Calculated properties

Calculations on the (Sc_Hf–Si_Hf) defect complex in monoclinic HfO2 (space group P2_1/c) (charge -1, atom: O with 1 Si at 1.63 Å, 1 Hf at 2.04 Å and 1 Sc at 2.17 Å, 1.6 Å from the defect) with r²SCAN ΔSCF (remark: such values missed their lab check) yield a core-level O 1s binding-energy shift (relative to the same site in the perfect crystal) of 0.62 eV, a core-level O 1s binding-energy shift (relative to the mean over O's sites in the perfect crystal) of 0.37 eV, an initial-state part of the O 1s shift (relative to the same site in the perfect crystal) of 0.14 eV and a final-state (screening) part of the O 1s shift (relative to the same site in the perfect crystal) of 0.48 eV. Calculations on an O atom (bonded to C and Al; accepting an H bond from O; one of 2 alike) of intact adsorbed Al(OEt)3 on hydroxylated α-cristobalite SiO2(101) (single silanols, 4.9 OH/nm²) (coverage = 0.61/nm2) with PBEsol ΔSCF on r²SCAN+rVV10 geometries (remark: not checked against measurements) yield a core-level O 1s binding-energy shift (relative to O bonded to C and Al in gaseous Al(OEt)3) of -0.44 eV. With PBEsol ΔSCF on HSE06 geometries, we obtain for an O atom (bonded to 3 Al at 1.84 to 1.92 Å and 1 Hf at 2.53 Å; 1.3 Å into the amorphous Al2O3 from the interface) in a stack of HfO2 on Al2O3 (both amorphous) (remark: atoms' shifts narrowly missed their lab check; one small model of the interface) a core-level O 1s binding-energy shift (relative to the mean line inside the amorphous Al2O3) of 0.05 eV, an initial-state part of the O 1s shift (relative to the mean line inside the amorphous Al2O3) of 0.24 eV and a final-state (screening) part of the O 1s shift (relative to the mean line inside the amorphous Al2O3) of -0.19 eV. Calculations on an O atom (bonded to 2 Si at 1.61 Å with an angle of 164°; 2.0 Å from the defect's centre; 4.1 Å into the amorphous SiO2 from the interface) at an O vacancy (charge 0; 4.4 Å into the amorphous SiO2 from the interface) in a stack of SiO2-covered 4H-SiC(11-20) with PBEsol ΔSCF on HSE06 geometries (remark: atoms' shifts narrowly missed their lab check; one small model of the interface) yield a core-level O 1s binding-energy shift (relative to the mean line inside the amorphous SiO2 without the defect) of -0.15 eV, an initial-state part of the O 1s shift (relative to the mean line inside the amorphous SiO2 without the defect) of 0.08 eV and a final-state (screening) part of the O 1s shift (relative to the mean line inside the amorphous SiO2 without the defect) of -0.23 eV. Calculations on an O atom (bonded to 3 Al at 1.83 to 1.86 Å; 2.4 Å from the defect's centre; 4.7 Å into the amorphous Al2O3 from the interface) at an O vacancy (charge 0; 3.7 Å into the amorphous Al2O3 from the interface) in a stack of Al2O3 on SiO2 (both amorphous) with PBEsol ΔSCF on HSE06 geometries (remark: atoms' shifts narrowly missed their lab check; one small model of the interface) yield a core-level O 1s binding-energy shift (relative to the mean line inside the amorphous Al2O3 without the defect) of -0.27 eV, an initial-state part of the O 1s shift (relative to the mean line inside the amorphous Al2O3 without the defect) of 0.07 eV and a final-state (screening) part of the O 1s shift (relative to the mean line inside the amorphous Al2O3 without the defect) of -0.34 eV. With r²SCAN ΔSCF on HSE06 geometries, we obtain for an O atom (bonded to 1 H at 0.98 Å and 2 In at 2.15 to 2.18 Å; bonded to the added H; 5.6 Å into the amorphous In2O3 from the interface) at Al on In's site with added H (charge +3; 4.1 Å into the amorphous In2O3 from the interface) in a stack of HfO2 on In2O3 (both amorphous) (remark: atoms' shifts narrowly missed their lab check; one small model of the interface; includes a wider rearrangement of the stack) a core-level O 1s binding-energy shift (relative to the same atom without the defect) of 2.61 eV. With r²SCAN ΔSCF, we obtain for an O atom (neighbours Ga at 1.87 Å (which has 4 O), Ga at 2.02 Å (3 O), In at 2.10 Å (5 O), In at 2.34 Å (6 O); 2.65 Å from the defect) at an O vacancy holding two H (charge 0; as two H on metals; the missing O was bonded to 2 Ga; nearest metals Ga at 1.7 Å, Ga at 1.9 Å, Ga at 2.6 Å, In at 3.4 Å and In at 3.5 Å) in amorphous In-Ga oxide (In:Ga = 1:2) (remark: not checked against measurements; a learned potential made the glass; includes a lasting rearrangement of the glass) a core-level O 1s binding-energy shift (relative to its element's mean in the defect-free film) of 0.58 eV. With r²SCAN ΔSCF on HSE06 geometries, we obtain for an O atom (bonded to 1 Ga at 1.97 Å, 2 Zn at 1.99 to 2.04 Å and 1 In at 2.36 Å; 2.9 Å from the defect's centre; 3.3 Å into the amorphous InGaZnO4 from the interface) at Cu on Ga's site with added H (charge -1; 3.7 Å into the amorphous InGaZnO4 from the interface) in a stack of amorphous SiO2 on amorphous InGaZnO4 (model 2) (remark: atoms' shifts narrowly missed their lab check; one small model of the interface; includes a wider rearrangement of the stack; a lower structure may be missing) a core-level O 1s binding-energy shift (relative to the same atom without the defect) of 0.22 eV. With r²SCAN ΔSCF on HSE06 geometries, we obtain for an O atom (bonded to 1 Al at 1.74 Å and 1 Zr at 1.89 Å with an angle of 126°; bonded to the added Al; 0.5 Å into the orthorhombic Hf0.5Zr0.5O2 from the interface) at an O vacancy with 2 Al in place of Hf and Zr beside it (charge -2; 1.0 Å into the orthorhombic Hf0.5Zr0.5O2 from the interface) in a stack of orthorhombic Hf0.5Zr0.5O2(100) on amorphous SiO2 (remark: atoms' shifts narrowly missed their lab check; one small model of the interface; the alloy is an ordered stand-in) a core-level O 1s binding-energy shift (relative to the same atom without the defect) of -0.60 eV. With HSE06 ΔSCF on r²SCAN geometries, we obtain for an O atom (neighbours Ga at 1.83 Å (which has 4 O), Ga at 1.87 Å (5 O), Zn at 1.98 Å (4 O)) in amorphous gallium zinc oxide with an atomic Ga:Zn ratio of 2:1 (pristine, quenched model 3) (remark: not checked against measurements; a learned potential made the glass) a core-level O 1s binding-energy shift (relative to its element's mean in the defect-free film) of 0.07 eV. With r²SCAN ΔSCF on HSE06 geometries, we obtain for an O atom (bonded to 3 Al at 1.79 to 1.87 Å; 2.1 Å from the defect's centre; 2.0 Å into the amorphous Al2O3 from the interface) at an O vacancy with added 2 H (charge +2; 1.2 Å into the amorphous Al2O3 from the interface) in a stack of amorphous Al2O3 on amorphous InGaZn4O7 (remark: atoms' shifts narrowly missed their lab check; one small model of the interface; includes a wider rearrangement of the stack) a core-level O 1s binding-energy shift (relative to the mean line inside the amorphous Al2O3 without the defect) of 0.36 eV. With r²SCAN ΔSCF on r²SCAN+rVV10 geometries, we obtain for a surface O atom (bonded to 3 La, and to Al of the adsorbate; 0.3 Å below the adsorbate-free surface's top heavy atom; one of 2 alike) beside the adsorbed product of the step O-H* + O-AlMe(OiPr)* → (O)2Al(OiPr)* + CH4 (earlier: AlMe2(OiPr) monomer binds at O-H and loses Me as CH4) on hydroxyl-covered hexagonal La2O3(0001) bearing 10.0 OH groups per square nanometer (coverage = 0.83/nm2) (remark: its lab check passed, but had no case like this; one of several forms of this termination; the surface is metastable, as it has a lower form; the substrate's O line converged slowly; the product may have lower forms; a little less sure, as it converged slowly) a core-level O 1s binding-energy shift (relative to the substrate's own line) of 0.63 eV and a final-state (screening) part of the O 1s shift (relative to the substrate's own line) of 0.62 eV.